DFT results

a-InGaZnO (In:Ga:Zn = 3:2:1), O atom (neighbours Zn at 1.90 Å (which has 4 O), Zn at 1.99 Å (4 O), In at 2.14 Å (6 O), In at 2.42 Å (6 O)), defect-free, quenched sample 7, 1 eV broadening, energy scale calibrated to ZnO's measured peak | LAK with a full core hole on r²SCAN geometries (remark: not checked against measurements; a learned potential made the glass) | O K-edge absorption cross section at the 1st of 3 peaks: 1.01 Mb | O K-edge XANES peak height (absolute cross section, 2nd of 3 peaks): 0.65 Mb | oxygen K-edge X-ray absorption cross section at peak 3 of 3: 0.57 Mb
a-InGaZnO (In:Ga:Zn = 1:4:1), O atom (neighbours Ga at 1.84 Å (which has 4 O), Ga at 1.96 Å (5 O), In at 2.11 Å (5 O)), defect-free, quenched sample 3, 1 eV broadening, energy scale calibrated to ZnO's measured peak | r²SCAN with half a core hole (remark: not checked against measurements; a learned potential made the glass) | O K-edge absorption cross section at the 1st of 2 peaks: 0.83 Mb | O K-edge XANES peak height (absolute cross section, 2nd of 2 peaks): 1.26 Mb
amorphous In-Ga oxide (In:Ga = 2:1), O atom (neighbours Ga at 1.91 Å (which has 6 O), Ga at 1.93 Å (5 O), In at 2.16 Å (5 O)), defect-free, quenched sample 2, 1 eV broadening, energy scale calibrated to ZnO's measured peak | r²SCAN with a full core hole (remark: not checked against measurements; a learned potential made the glass) | O K-edge absorption cross section at the 1st of 2 peaks: 0.90 Mb | O K-edge XANES peak height (absolute cross section, 2nd of 2 peaks): 1.07 Mb
amorphous In-Zn mixed oxide with a molar In-to-Zn ratio of 2:1, O atom (of a hydroxyl; neighbours In at 2.23 Å (which has 5 O), In at 2.25 Å (5 O), In at 2.29 Å (6 O); H at 0.993 Å; 0.99 Å from the defect) at interstitial H (charge +1; as a hydroxyl; nearest metals Zn at 2.3 Å, In at 2.6 Å, In at 2.7 Å, In at 2.8 Å and In at 3.0 Å), 1 eV broadening, energy scale calibrated to ZnO's measured peak | r²SCAN with half a core hole (remark: not checked against measurements; a learned potential made the glass) | O K-edge absorption cross section at the 1st of 2 peaks: 0.73 Mb | O K-edge XANES peak height (absolute cross section, 2nd of 2 peaks): 1.47 Mb
amorphous Ga-Zn mixed oxide with a molar Ga-to-Zn ratio of 2:1, O atom (neighbours Ga at 1.80 Å (which has 4 O), Ga at 1.85 Å (4 O), Zn at 2.00 Å (4 O); 3.36 Å from the defect) at an O vacancy (charge +2; the missing O was bonded to 2 Ga and 1 Zn; nearest metals Zn at 2.6 Å, Ga at 2.9 Å, Ga at 3.0 Å, Ga at 3.1 Å and Ga at 3.2 Å), 1 eV broadening, energy scale calibrated to ZnO's measured peak | LAK with a full core hole on r²SCAN geometries (remark: not checked against measurements; a learned potential made the glass) | O K-edge absorption cross section at the 1st of 2 peaks: 1.07 Mb | O K-edge XANES peak height (absolute cross section, 2nd of 2 peaks): 0.71 Mb
a-InGaZnO (In:Ga:Zn = 1:1:2), O atom (neighbours Ga at 1.85 Å (which has 4 O), Ga at 1.87 Å (4 O), Zn at 1.89 Å (4 O); 3.71 Å from the defect) at an O vacancy (charge 0; the missing O was bonded to 2 Ga and 1 Zn; nearest metals Zn at 1.5 Å, Ga at 1.8 Å, Ga at 2.1 Å, Zn at 3.1 Å and Zn at 3.3 Å), 1 eV broadening, energy scale calibrated to ZnO's measured peak | LAK with a full core hole on r²SCAN geometries (remark: not checked against measurements; a learned potential made the glass; includes a lasting rearrangement of the glass) | O K-edge absorption cross section at the 1st of 3 peaks: 1.10 Mb | O K-edge XANES peak height (absolute cross section, 2nd of 3 peaks): 1.20 Mb | oxygen K-edge X-ray absorption cross section at peak 3 of 3: 0.45 Mb
amorphous In-Ga-Zn oxide (In:Ga:Zn = 4:1:1), O atom (neighbours In at 2.13 Å (which has 6 O), In at 2.14 Å (6 O), In at 2.21 Å (6 O)), defect-free, quenched sample 1, 1 eV broadening, energy scale calibrated to ZnO's measured peak | r²SCAN with a full core hole (remark: not checked against measurements; a learned potential made the glass) | O K-edge absorption cross section at the 1st of 2 peaks: 1.04 Mb | O K-edge XANES peak height (absolute cross section, 2nd of 2 peaks): 0.83 Mb
amorphous In-Ga mixed oxide with a molar In-to-Ga ratio of 1:2, O atom (neighbours Ga at 1.88 Å (which has 5 O), In at 2.16 Å (5 O), In at 2.20 Å (5 O), Ga at 2.20 Å (5 O); 1.39 Å from the defect) at an O vacancy (charge 0; the missing O was bonded to 2 In and 2 Ga; nearest metals In at 1.8 Å, Ga at 2.1 Å, Ga at 2.1 Å, In at 2.6 Å and Ga at 3.3 Å), 1 eV broadening, energy scale calibrated to ZnO's measured peak | r²SCAN with a full core hole (remark: not checked against measurements; a learned potential made the glass) | O K-edge absorption cross section at the 1st of 4 peaks: 1.23 Mb | O K-edge XANES peak height (absolute cross section, 2nd of 4 peaks): 1.08 Mb | oxygen K-edge X-ray absorption cross section at peak 3 of 4: 0.60 Mb | O K-edge XAS peak cross-section (peak 4 of 4): 0.46 Mb
amorphous Ga-Zn mixed oxide with a molar Ga-to-Zn ratio of 1:5, O atom (neighbours Ga at 1.88 Å (which has 4 O), Zn at 1.93 Å (4 O), Zn at 2.09 Å (4 O), Zn at 2.10 Å (4 O); 1.54 Å from the defect) at an O vacancy (charge +2; the missing O was bonded to 1 Ga and 3 Zn; nearest metals Zn at 1.8 Å, Zn at 2.1 Å, Zn at 2.3 Å, Ga at 2.5 Å and Zn at 3.2 Å), 1 eV broadening, energy scale calibrated to ZnO's measured peak | r²SCAN with a full core hole (remark: not checked against measurements; a learned potential made the glass) | height of the only peak in the O K-edge absorption cross-section: 1.11 Mb
amorphous Ga-Zn mixed oxide with a molar Ga-to-Zn ratio of 1:1, O atom (neighbours Ga at 1.92 Å (which has 4 O), Ga at 1.95 Å (4 O), Ga at 1.98 Å (4 O), Zn at 2.22 Å (4 O)), defect-free, quenched sample 5, 1 eV broadening, energy scale calibrated to ZnO's measured peak | LAK with a full core hole on r²SCAN geometries (remark: not checked against measurements; a learned potential made the glass) | height of the only peak in the O K-edge absorption cross-section: 1.64 Mb
InGaZnO4 quenched into the amorphous state at 3 K ps⁻¹, O atom (neighbours Ga at 1.83 Å (which has 4 O), Ga at 1.84 Å (4 O), In at 2.33 Å (4 O); 3.62 Å from the defect) at an O vacancy (charge 0; the missing O was bonded to 1 In, 1 Ga and 1 Zn; nearest metals Zn at 1.5 Å, In at 1.6 Å, Ga at 2.6 Å, Ga at 3.3 Å and In at 3.7 Å), 1 eV broadening, energy scale calibrated to ZnO's measured peak | LAK with a full core hole on r²SCAN geometries (remark: not checked against measurements; a learned potential made the glass) | O K-edge absorption cross section at the 1st of 3 peaks: 1.07 Mb | O K-edge XANES peak height (absolute cross section, 2nd of 3 peaks): 0.69 Mb | oxygen K-edge X-ray absorption cross section at peak 3 of 3: 0.52 Mb
amorphous In-Ga-Zn oxide (In:Ga:Zn = 1:3:6), O atom (neighbours Ga at 1.90 Å (which has 4 O), Zn at 1.99 Å (4 O), Zn at 2.07 Å (4 O), Zn at 2.10 Å (4 O); 2.2 Å from the defect) at an O vacancy (charge +2; the missing O was bonded to 2 Ga and 1 Zn; nearest metals Ga at 2.0 Å, Zn at 2.5 Å, Zn at 3.1 Å, Ga at 3.2 Å and Zn at 3.4 Å), 1 eV broadening, energy scale calibrated to ZnO's measured peak | r²SCAN with half a core hole (remark: not checked against measurements; a learned potential made the glass; includes a lasting rearrangement of the glass) | O K-edge absorption cross section at the 1st of 2 peaks: 1.26 Mb | O K-edge XANES peak height (absolute cross section, 2nd of 2 peaks): 0.62 Mb
amorphous In-Ga-Zn oxide (In:Ga:Zn = 2:1:2), O atom (neighbours Zn at 1.97 Å (which has 4 O), In at 2.05 Å (4 O), In at 2.17 Å (6 O), Zn at 2.44 Å (5 O); 2.22 Å from the defect) at an O vacancy (charge +2; the missing O was bonded to 2 In, 1 Ga and 1 Zn; nearest metals Zn at 2.0 Å, Ga at 2.5 Å, In at 2.6 Å, In at 2.7 Å and Ga at 2.8 Å), 1 eV broadening, energy scale calibrated to ZnO's measured peak | r²SCAN with a full core hole (remark: not checked against measurements; a learned potential made the glass) | O K-edge absorption cross section at the 1st of 3 peaks: 0.80 Mb | O K-edge XANES peak height (absolute cross section, 2nd of 3 peaks): 0.97 Mb | oxygen K-edge X-ray absorption cross section at peak 3 of 3: 0.44 Mb
amorphous In-Ga mixed oxide with a molar In-to-Ga ratio of 1:5, O atom (neighbours Ga at 1.84 Å (which has 4 O), Ga at 1.85 Å (5 O), Ga at 1.95 Å (5 O)), defect-free, quenched sample 2, 1 eV broadening, energy scale calibrated to ZnO's measured peak | r²SCAN with a full core hole (remark: not checked against measurements; a learned potential made the glass) | O K-edge absorption cross section at the 1st of 3 peaks: 1.36 Mb | O K-edge XANES peak height (absolute cross section, 2nd of 3 peaks): 0.87 Mb | oxygen K-edge X-ray absorption cross section at peak 3 of 3: 0.47 Mb
amorphous Ga-Zn oxide (Ga:Zn = 1:2), O atom (neighbours Ga at 1.95 Å (which has 4 O), Ga at 1.95 Å (4 O), Ga at 1.97 Å (3 O), Zn at 2.20 Å (4 O); 2.59 Å from the defect) at an O vacancy (charge 0; the missing O was bonded to 2 Ga and 2 Zn; nearest metals Ga at 1.6 Å, Ga at 1.7 Å, Zn at 2.6 Å, Zn at 2.8 Å and Zn at 3.3 Å), 1 eV broadening, energy scale calibrated to ZnO's measured peak | LAK with a full core hole on r²SCAN geometries (remark: not checked against measurements; a learned potential made the glass; includes a lasting rearrangement of the glass) | height of the only peak in the O K-edge absorption cross-section: 1.51 Mb
amorphous In-Zn mixed oxide with a molar In-to-Zn ratio of 1:5, O atom (neighbours Zn at 1.88 Å (which has 4 O), Zn at 1.92 Å (4 O), In at 2.09 Å (5 O)), defect-free, quenched sample 1, 1 eV broadening, energy scale calibrated to ZnO's measured peak | r²SCAN with half a core hole (remark: not checked against measurements; a learned potential made the glass) | O K-edge absorption cross section at the 1st of 4 peaks: 0.90 Mb | O K-edge XANES peak height (absolute cross section, 2nd of 4 peaks): 0.88 Mb | oxygen K-edge X-ray absorption cross section at peak 3 of 4: 0.67 Mb | O K-edge XAS peak cross-section (peak 4 of 4): 0.52 Mb
amorphous In-Zn mixed oxide with a molar In-to-Zn ratio of 5:1, O atom (of a hydroxyl; neighbours Zn at 2.04 Å (which has 4 O), In at 2.25 Å (6 O), In at 2.37 Å (6 O); H at 0.969 Å; 0.97 Å from the defect) at interstitial H (charge +1; as a hydroxyl; nearest metals Zn at 2.3 Å, Zn at 2.3 Å, In at 2.5 Å, In at 2.6 Å and In at 2.7 Å), 1 eV broadening, energy scale calibrated to ZnO's measured peak | r²SCAN with half a core hole (remark: not checked against measurements; a learned potential made the glass) | O K-edge absorption cross section at the 1st of 3 peaks: 1.25 Mb | O K-edge XANES peak height (absolute cross section, 2nd of 3 peaks): 1.33 Mb | oxygen K-edge X-ray absorption cross section at peak 3 of 3: 0.46 Mb
amorphous Ga-Zn mixed oxide with a molar Ga-to-Zn ratio of 5:1, O atom (neighbours Ga at 1.78 Å (which has 4 O), Ga at 1.79 Å (5 O); 2.93 Å from the defect) at an O vacancy (charge 0; the missing O was bonded to 3 Ga; nearest metals Ga at 1.4 Å, Ga at 1.5 Å, Ga at 2.1 Å, Ga at 3.2 Å and Ga at 3.3 Å), 1 eV broadening, energy scale calibrated to ZnO's measured peak | LAK with a full core hole on r²SCAN geometries (remark: not checked against measurements; a learned potential made the glass) | O K-edge absorption cross section at the 1st of 3 peaks: 0.93 Mb | O K-edge XANES peak height (absolute cross section, 2nd of 3 peaks): 0.77 Mb | oxygen K-edge X-ray absorption cross section at peak 3 of 3: 0.43 Mb
a-InGaZnO (In:Ga:Zn = 2:1:1), O atom (neighbours In at 2.01 Å (which has 5 O), In at 2.12 Å (4 O), In at 2.15 Å (6 O); 3.02 Å from the defect) at an O vacancy (charge 0; the missing O was bonded to 3 In and 1 Ga; nearest metals In at 1.8 Å, Ga at 1.9 Å, In at 2.6 Å, In at 3.4 Å and In at 3.6 Å), 1 eV broadening, energy scale calibrated to ZnO's measured peak | r²SCAN with a full core hole (remark: not checked against measurements; a learned potential made the glass) | O K-edge absorption cross section at the 1st of 2 peaks: 0.83 Mb | O K-edge XANES peak height (absolute cross section, 2nd of 2 peaks): 0.73 Mb
amorphous In-Ga-Zn oxide (In:Ga:Zn = 5:1:3), O atom (neighbours Zn at 1.89 Å (which has 4 O), Zn at 2.01 Å (4 O), Zn at 2.02 Å (4 O), In at 2.31 Å (5 O); 3.3 Å from the defect) at an O vacancy (charge +2; the missing O was bonded to 2 In and 2 Zn; nearest metals In at 2.1 Å, Zn at 2.4 Å, In at 2.5 Å, Zn at 2.7 Å and Zn at 2.9 Å), 1 eV broadening, energy scale calibrated to ZnO's measured peak | r²SCAN with half a core hole (remark: not checked against measurements; a learned potential made the glass; includes a lasting rearrangement of the glass) | O K-edge absorption cross section at the 1st of 4 peaks: 1.26 Mb | O K-edge XANES peak height (absolute cross section, 2nd of 4 peaks): 0.92 Mb | oxygen K-edge X-ray absorption cross section at peak 3 of 4: 0.67 Mb | O K-edge XAS peak cross-section (peak 4 of 4): 0.45 Mb
a-InGaZnO (In:Ga:Zn = 2:3:1), O atom (neighbours Ga at 1.85 Å (which has 4 O), Ga at 2.00 Å (5 O), In at 2.10 Å (6 O)), defect-free, quenched sample 8, 1 eV broadening, energy scale calibrated to ZnO's measured peak | LAK with a full core hole on r²SCAN geometries (remark: not checked against measurements; a learned potential made the glass) | O K-edge absorption cross section at the 1st of 2 peaks: 1.09 Mb | O K-edge XANES peak height (absolute cross section, 2nd of 2 peaks): 0.62 Mb
non-crystalline In2O3, O atom (neighbours In at 2.06 Å (which has 5 O), In at 2.08 Å (5 O), In at 2.08 Å (5 O); 2.52 Å from the defect) at an O vacancy (charge +2; the missing O was bonded to 4 In; nearest metals In at 2.4 Å, In at 2.4 Å, In at 2.4 Å, In at 2.5 Å and In at 3.1 Å), 1 eV broadening, energy scale calibrated to ZnO's measured peak | LAK with a full core hole on r²SCAN geometries (remark: not checked against measurements; a learned potential made the glass) | O K-edge absorption cross section at the 1st of 5 peaks: 0.97 Mb | O K-edge XANES peak height (absolute cross section, 2nd of 5 peaks): 0.52 Mb | oxygen K-edge X-ray absorption cross section at peak 3 of 5: 0.50 Mb | O K-edge XAS peak cross-section (peak 4 of 5): 0.54 Mb | O K-edge XAS peak cross-section (peak 5 of 5): 0.50 Mb
amorphous In-Zn mixed oxide with a molar In-to-Zn ratio of 1:2, O atom (neighbours Zn at 1.95 Å (which has 4 O), Zn at 2.00 Å (4 O), In at 2.06 Å (6 O), In at 2.31 Å (5 O)), defect-free, quenched sample 1, 1 eV broadening, energy scale calibrated to ZnO's measured peak | r²SCAN with a full core hole (remark: not checked against measurements; a learned potential made the glass) | O K-edge absorption cross section at the 1st of 2 peaks: 0.72 Mb | O K-edge XANES peak height (absolute cross section, 2nd of 2 peaks): 1.00 Mb
a-InGaZnO (In:Ga:Zn = 1:2:1), O atom (neighbours Ga at 1.82 Å (which has 4 O), Ga at 1.85 Å (4 O), In at 2.30 Å (4 O); 3.62 Å from the defect) at an O vacancy (charge 0; the missing O was bonded to 1 In and 3 Ga; nearest metals Ga at 1.4 Å, In at 2.0 Å, Ga at 2.3 Å, Ga at 2.6 Å and Ga at 3.5 Å), 1 eV broadening, energy scale calibrated to ZnO's measured peak | r²SCAN with a full core hole (remark: not checked against measurements; a learned potential made the glass) | O K-edge absorption cross section at the 1st of 3 peaks: 0.84 Mb | O K-edge XANES peak height (absolute cross section, 2nd of 3 peaks): 0.93 Mb | oxygen K-edge X-ray absorption cross section at peak 3 of 3: 0.71 Mb